DFT results

Task: estimate the HSE06 result for a Si atom (bonded to 1 F at 1.59 Å, 2 O at 1.60 to 1.61 Å and 1 Si at 2.32 Å; bonded to the added F; 1.3 Å into the amorphous SiO2 from the interface) at a Si dangling bond (backed by two O and one Si) with added F (charge 0; 1.7 Å into the amorphous SiO2 from the interface) in a stack of (110)Si/SiO2 structure (remark: one small model of the interface).
Answer: ground-state IAO charge of Si 1.56 e